We ran r²SCAN on NbO$_5$Ta (Pmc2$_1$) (remark: doubtful) and found that its mean distance to the closest neighbouring atom is 1.944 Å.
When the (100) surface of Pb$_4$S$_5$Sn (I4/mmm) (8.5 Å thick layer) is calculated with LDA (remark: doubtful: it includes the strain energy of another functional's geometry), the γ$_{surf}$ is 0.46 J m⁻².